DFT results

## molybdenum disulphide, 2D sheet
revPBE+SOC results
ionization potential: 5.80 eV

## SnGeRhVTe6, 2D sheet, in-plane εxx = εyy = +4.8%
PBE results
remark: doubtful
ionization potential: 5.05 eV

## Ga4Te2SeS, 2D sheet, uniaxial ε = +2% along the shortest lattice translation
PBE results
remark: doubtful
ionization potential: 5.57 eV

## SnPtTe4, 2D sheet, in-plane εxx = εyy = +3.6%
HSE03 results
ionization potential: 5.27 eV

## ZrSSe, 2D sheet, cell parameters taken from PtSSe
WC results
remark: doubtful
ionization potential: 5.49 eV

## CoTiO2Br2, 2D sheet
RPBE results
remark: doubtful
ionization potential: 5.72 eV

## Bi2Al2As3Br3, 2D sheet
optB88-vdW results
remark: doubtful
ionization potential: 5.57 eV

## copper tungsten sulfide, 2D sheet
PBE results
ionization potential: 5.56 eV

## ZnO, sheet
PBEsol results
ionization potential: 4.77 eV

## MgP2SnS6, sheet
PBE results
ionization potential: 5.81 eV

## In2TeSe, 2D sheet, uniaxially strained in-plane by -2%, normal to a shortest lattice vector
LDA results
remark: doubtful
ionization potential: 5.26 eV

## germanium monosulfide, 2D sheet, uniaxially strained in-plane by +0.8%, normal to a shortest lattice vector
LDA results
ionization potential: 5.04 eV

## VSSe, sheet, on the lattice of MoSSe
r²SCAN results
ionization potential: 5.96 eV

## MoWS4, sheet
LDA results
ionization potential: 6.09 eV

## CaSn3O4, 2D sheet, in-plane εxx = εyy = +2%
PBE results
remark: doubtful
ionization potential: 4.99 eV

## CdZnCl4, 2D sheet, in-plane εxx = εyy = +1%
PBE results
ionization potential: 7.91 eV

## Mg2SnBr6, 2D sheet, in-plane εxx = εyy = +0.8%
r²SCAN+rVV10 results
ionization potential: 6.49 eV

## Pt2ZrTiS8, 2D sheet
PBE results
ionization potential: 6.02 eV

## PtSSe, 2D sheet
RPBE results
remark: doubtful
ionization potential: 6.35 eV

## MgCdCl4, 2D sheet, uniaxially strained in-plane by +1%, normal to a shortest lattice vector
r²SCAN results
ionization potential: 8.24 eV

## ScTeCl, 2D sheet
PW91 results
ionization potential: 7.00 eV

## germanium selenide, 2D sheet, in-plane εxx = εyy = +1.5%
PBEsol+SOC results
ionization potential: 4.54 eV

## BiSbTe3, 2D sheet, in-plane εxx = εyy = +1.5%
r²SCAN+D4 results
remark: doubtful
ionization potential: 5.37 eV

## CdTeMoO6, 2D sheet
r²SCAN+rVV10 results
ionization potential: 8.29 eV

## CoNbS4, 2D sheet
r²SCAN results
ionization potential: 5.52 eV

## molybdenum ditelluride, 2D sheet
rSCAN results
ionization potential: 5.12 eV

## SnPtS4, 2D sheet
SCAN results
ionization potential: 6.37 eV

## hafnium trisulfide, 2D sheet, in-plane εxx = εyy = +1.6%
PBE results
ionization potential: 6.16 eV

## InSbSeTe2, sheet
PBE results
ionization potential: 5.04 eV

## Ge2Sc2S5, 2D sheet
PBEsol results
ionization potential: 5.93 eV

## indium monosulfide, 2D sheet, cell parameters taken from InSe
PBEsol results
ionization potential: 6.15 eV

## AlBN2, 2D sheet
PBEsol results
ionization potential: 5.32 eV